Computed values

r2SCAN+rVV10 run on fluorine-terminated (0001) surface of α-quartz SiO2 (9.7 F atoms per nm²), etch step (*O)SiF3 + HF(g) + HF(g) → *OH + HF(g) + SiF4(g) (HF breaking the last Si-O back bond, with a second HF as the proton's relay; once the site has reacted with 1 HF), simulation cell of 1.44 nm² (remark: this method missed its lab check on barriers; a higher saddle may lie on the way; the saddle covers only a later part of the step; the saddle covers only part of the step) finished: reverse barrier height measured from the adsorbed product state = 1.67 eV
ωB97X-D3(BJ) run on gaseous IrF3(NH2), name: amidotrifluoroiridium finished: max. bond angle F-Ir-N = 180 degrees
r2SCAN ΔSCF run on a-InGaZnO4 obtained at a quenching rate of 270 K ps⁻¹, metal atom (of those within 4 Å) whose 1s level changes most at an O vacancy (charge +2) (remark: not checked against measurements; a learned potential made the glass; without the cell's charged background, about 0.2 eV higher per unit of positive charge; most sites include a lasting rearrangement of the glass) finished: Zn 2p core-level shift (CLS) averaged over the 5 sites with 3 O as bonded neighbours and referenced to the mean Zn binding energy in the defect-free film = 0.57 eV, Zn 2p core-level shift (CLS) averaged over the 6 sites with 4 O as bonded neighbours and referenced to the mean Zn binding energy in the defect-free film = 0.41 eV
rev-vdW-DF2//r2SCAN+rVV10 run on clean molybdenum (110) surface, full inhibitor layer of FC6H4NH2 (bound by FC6H4NH2 → C6H5NF* + ½ H2), grafting density 2.6 molecules/nm², 1.54 nm² simulation cell (remark: r2SCAN+rVV10 missed its lab check on layers' densities and losses; the full layer is bonded otherwise than a lone molecule) finished: average ΔE of reaction per molecule = -2.48 eV, ΔE_rxn for re-adsorbing the most weakly bound molecule = -1.78 eV
LAK on r2SCAN geometries run on amorphous In-Ga-Zn oxide (In:Ga:Zn = 2:2:1), O atom (bonded to 1 In and 2 Ga; 2.55 Å from the defect) at interstitial H (charge -1; as H on metal; nearest metals Ga at 1.8 Å, Zn at 1.9 Å, In at 2.0 Å, Ga at 3.3 Å and Zn at 3.7 Å) (remark: such values missed their lab check; a learned potential made the glass; usually not the lowest form at this charge) finished: ¹⁷O quadrupole coupling C_Q (eQV_zz/h) = 3.34 MHz
PBE0-D3(BJ)//ωB97X-D3(BJ) run on gas-phase ion-pair formation e⁻ + PCl2(OtBu) → PCl(OtBu)⁺ + Cl⁻ + e⁻ (remark: not checked against measurements) finished: thermodynamic threshold energy at 0 K = 7.09 eV
r2SCAN run on zinc-blende GeSi in F-43m, Gd on Si's site finished: QTAIM charge of the Gd atom with the defect in the +1 charge state = 1.47 e, QTAIM charge of the Gd atom with the defect in the 0 charge state = 1.50 e, QTAIM charge of the Gd atom with the defect in the -1 charge state = 1.53 e
HSE06 run on 4H-SiC in P63mc, F on C's site, on the quasi-cubic site of C, net spin 1 μB at charge 0 and 0 μB at charge -1, in a metastable form at charge -1 (remark: such values missed their lab check) finished: energy released on relaxing charge state 0 from the equilibrium geometry of charge state -1 to its own = 0.52 eV, dimensionless Huang–Rhys coupling constant S for the defect relaxing in charge state 0 from its charge -1 geometry = 11, effective vibrational quantum ħΩ at charge 0 along the generalized coordinate Q between charge states 0 and -1 = 41 meV, energy released on relaxing charge state -1 from the equilibrium geometry of charge state 0 to its own = 0.35 eV, dimensionless Huang–Rhys coupling constant S for the defect relaxing in charge state -1 from its charge 0 geometry = 6.4, effective vibrational quantum ħΩ at charge -1 along the generalized coordinate Q between charge states 0 and -1 = 47 meV
LDA run on wurtzite Al0.67Sc0.33N with 4.17% of the anions replaced by As, cell and ions relaxed to zero stress, one Al32Sc16N46As2 SQS cell, single ferroelectric domain (remark: not checked against measurements) finished: 33 component of the piezoelectric stress tensor e = 2.22 C m⁻², 31 component of the piezoelectric stress tensor e = -0.66 C m⁻², 15 component of the piezoelectric stress tensor e = -0.29 C m⁻², e31,f = -1.88 C m⁻²
rev-vdW-DF2//r2SCAN+rVV10 run on H-terminated Si(100)-(2×1), one H per surface dimer atom, (cyclopentadienyl)trimethoxohafnium adsorbed, A = 1.18 nm² per cell (remark: not checked against measurements) finished: adsorption energy for molecular (undissociated) adsorption, negative if favorable = -0.52 eV
r2SCAN run on a-InGaZnO (In:Ga:Zn = 10:1:1), In atom (neighbours O at 2.06, 2.08, 2.09, 2.09 and 2.38 Å; nearest metal In at 3.11 Å; 2.36 Å from the defect) at an O vacancy (charge +2; the missing O was bonded to 4 In; nearest metals In at 2.1 Å, In at 2.4 Å, In at 2.6 Å, In at 2.6 Å and Zn at 3.4 Å) (remark: such values missed their lab check, which had only other elements; a learned potential made the glass) finished: ¹¹⁵In NMR quadrupolar coupling parameter C_Q = 133 MHz, η (EFG) = 0.47
r2SCAN-D4//ωB97X-D3(BJ) run on gaseous VBr2⁺, triplet, cation of: vanadium dibromide (remark: the singlet is spin-contaminated, so the true gap is probably about twice this) finished: Eel(S = 0) − Eel(S = 1) = 0.43 eV
LDA run on layered hexagonal phase of Al0.75Sc0.25N with an yttrium cation fraction of 12.5%, constrained to stay flat, σ = 0, single SQS configuration, Al30Sc12Y6N48 (remark: not checked against measurements) finished: a-axis lattice parameter = 3.462 Å, lattice parameter c = 4.320 Å
r2SCAN+rVV10 run on CuI(110), reaction Cu* + TMEDA(g) → Cu(TMEDA)* (TMEDA = tetramethylethylenediamine) at a top Cu atom (originally bonded to 3 I), 1.52 nm² cell (remark: not checked against measurements; includes a rearrangement of the surface) finished: energy of reaction for ligand uptake = -1.35 eV
r2SCAN+rVV10 run on lone Cu adatom on an Ir-doped Cu(100) surface (1/4 of top-layer sites substituted) (remark: not checked against measurements; the adatom is partly embedded, or the surface buckles under it; probably depends on the cell's size; the added element's arrangement is assumed) finished: barrier for replacement of a surface-layer atom by the adatom (exchange process) = 0.781 eV
ωB97M-V without VV10//ωB97X-D3(BJ) run on gaseous BH2Br, name: bromoborane finished: total dipole moment = 0.58 D
RPBE//rev-vdW-DF2 run on O-precovered Ru(0001) (7.9 O per nm²) with adsorbed RuOF, in-plane cell area 1.02 nm² (remark: the same calculation in rev-vdW-DF2 missed its lab check on clean surfaces) finished: adsorption energy (negative values indicate binding) = -2.68 eV, E_ads − E_ads(clean surface), positive if weaker = 1.25 eV
HISS run on two H trapped at one O vacancy in amorphous In–Ga–Zn–O with an In:Ga:Zn cation ratio of 1:4:1, Fermi level at the conduction-band minimum, relative to ½O2 and ½H2 (remark: a learned potential made the glass; not checked against measurements) finished: std. dev. of formation energy over sites, q = +2 = 0.49 eV, std. dev. of formation energy over sites, q = 0 = 0.38 eV
binary-encounter-Bethe (BEB) theory on Hartree-Fock orbitals with an ωB97M-V threshold run on gaseous iPrCp, name: isopropylcyclopentadienyl radical (remark: its ionization threshold is unsure) finished: peak value of the total electron ionisation cross-section Q_ion = 18.4 Å²
LAK run on Ca-Ni-In compound CaNiIn4 in No. 63, relaxed using the r2SCAN functional, a the shortest axis and b the longest finished: vF (Fermi-surface average) = 8.86 ×10⁵ m/s
r2SCAN+rVV10 run on wurtzite-structure ZnO with 50% of its cation sites occupied by Mg, biaxially strained (+2%) (0001) film, single Zn24Mg24O48 SQS, coherent polarization reversal through the layered hexagonal phase (remark: not checked against measurements) finished: switching barrier Eb = 65.8 meV per formula unit, energy of the switched state referenced to the as-built state, dopants staying on the same sites = 0.0 meV per formula unit
B3LYP-D4/C-PCM run on the first transition state in the aqueous cleavage of the Si-O bond of Si(OSi(OH)3)2F-OSi(OH)3 (a cluster model of SiO2) by HF, 3 further explicit waters, etchant at 1 mol/L, associative path; at this point: Si-F forms and H transfer finished: d(Si–O) for the bond to the leaving group = 1.629 Å, magnitude of the imaginary wavenumber = 236 1/cm, length of the partially formed Si-F bond = 2.195 Å, entering group–reaction centre–leaving group angle = 81 degrees
PBEsol run on rock-salt MgO, Cu replacing Mg, in the q = -1 charge state finished: isotropic on-site force constant of Cu = 2.9 eV/Å²
transition-state theory on ωB97M(2)//PBE0-D3(BJ) run on gas-phase reaction SiH3(NHEt) → SiH2 + EtNH2 (remark: not checked against measurements) finished: log10 k_uni (s⁻¹) in the high-pressure limit at 200 °C = -19.5, log10 k_uni (s⁻¹) in the high-pressure limit at 300 °C = -13.7, log10 k_uni (s⁻¹) in the high-pressure limit at 400 °C = -9.7
r2SCAN-D4//ωB97X-D3(BJ) run on the gas-phase ion-pair formation e⁻ + SBr → S⁺ + Br⁻ + e⁻ (remark: not checked against measurements) finished: thermodynamic threshold energy at 0 K = 9.74 eV
B3LYP-D4/C-PCM with no outer waters run on aqueous [MoF(OH)2(H2O)3], octahedral, quartet finished: highest vibrational wavenumber in the harmonic approximation = 3816 1/cm
r2SCAN+rVV10 run on P21/c monoclinic phase of Hf0.5Zr0.5O2 with Sc dopants at 6.25% of cation sites and charge-neutralizing O vacancies at 1.56% of sites, lattice-matched to the polar phase's (111) plane under 0% biaxial strain, own minimum-energy orientation, cation disorder from a single Hf15Zr15Sc2O63 SQS (remark: the monoclinic phase is strongly distorted) finished: volume per cation site = 35.16 Å3, average biaxial film stress σf (compressive negative) = 3.2 GPa
PBEsol + Boltzmann transport with a constant mean free path run on Pt5HgP (platinum mercury phosphide) in No. 123, after r2SCAN structural relaxation (remark: the same calculation in r2SCAN missed its lab check) finished: apparent carrier concentration from the magnitude of the mean Hall coefficient at 295 K = 1.55 ×10²² cm⁻³, Hall-effect mobility at 295 K per nm of carrier mean free path = 2.66 cm2/V·s
transition-state theory on optB88-vdW//r2SCAN+rVV10 run on clean tungsten (110) surface, reaction Mo(MeCp)(CO)2(NO) → Mo(MeCp)(CO)(NO)* + CO* (Mo(MeCp)(CO)2(NO) = dicarbonyl(methylcyclopentadienyl)(nitrosyl)molybdenum), cell footprint 1.13 nm², gas pressure set to 10 Pa (remark: r2SCAN+rVV10 missed its lab check on sticking probabilities; the adsorbed molecule has a nearly broken bond; the product can fall back, so it assumes a further step that takes 1 s; with estimated vibrations) finished: log10(net TOF / s⁻¹) at 150 °C, without competing reactions = -1.2, log10(net TOF / s⁻¹) at 250 °C, without competing reactions = -1.1, log10(net TOF / s⁻¹) at 350 °C, without competing reactions = -1.0, log10(net TOF / s⁻¹) at 450 °C, without competing reactions = -0.9
PBEsol run on YGa6 in P4/nbm, r2SCAN structure finished: ρλ along the a axis at constant λ = 20.1 ×10⁻¹⁶ Ω m², product of bulk resistivity and electron mean free path for current along c, with constant mean free path = 46.5 ×10⁻¹⁶ Ω m², ρ·λ (constant-MFP model, with ρ taken as 3/Tr σ) = 24.8 ×10⁻¹⁶ Ω m²
r2SCAN+rVV10 run on Ti adatom on a free-standing 1H-MoS2 monolayer containing a single top-layer S vacancy, at the site where it settles coming from above (remark: this method missed its lab check) finished: out-of-plane position relative to the sheet center plane = 1.87 Å
transition-state theory on optB88-vdW//r2SCAN+rVV10 run on clean platinum (111) surface, reaction MoCl5 → MoCl4* + Cl* at a full inhibitor layer of (dimethylamino)trimethylsilane (bound by SiMe3(NMe2) → SiC5H14N* + ½ H2; 1.8 per nm²), cell footprint 1.67 nm², gas pressure set to 10 Pa (remark: not checked against measurements; an unconfirmed saddle; its electronic state is in doubt; the inhibitors move aside, over an unknown barrier; with estimated vibrations) finished: Arrhenius activation energy Ea with the adsorbed state as initial state, T = 400 °C = 0.26 eV, log10 of the rate constant from the adsorbed state in s⁻¹ at 400 °C = 11.2, log10(k_−1/s⁻¹) for the reverse step at 400 °C = 10.5, log10 of the one-way (forward) rate per site in s⁻¹ at 400 °C, with no reverse reaction = 4.1